A surface Rh atom (bonded to 9 Rh, and to N of the adsorbate; 0.1 Å above the adsorbate-free surface's top heavy atom; one of 4 alike) beside reacted Sn(NMe2)4 (split into C6H18N3Sn (on Rh) and C2H6N (on Rh)) on bare Rh(111) (coverage 1.01 per nm²) was studied in RPBE ΔSCF on r2SCAN+rVV10 geometries (remark: its lab check passed, but had no case like this; other products may be lower), where its core-level Rh 3d5/2 binding energy (from the Fermi level, calibrated to one measured line) equals 307.06 eV and its core-level Rh 3d5/2 binding-energy shift (relative to the substrate's own line) equals -0.16 eV.